First-principles data

With PBEsol, we obtain for ZrTiInC (space group P-6m2) a volume per atom of 16.3 Å³ per atom.

Calculations on TbSc4S5 (space group P63/mmc) with r²SCAN yield a B_0 of 104 GPa.

With r2SCAN+rVV10, we obtain for Li4Ca3Si4 (space group Immm) an E_f of -0.35 eV per atom.

With r2SCAN+rVV10, we obtain for BaCu2S2 (space group P-3m1) an E_f of -1.05 eV per atom.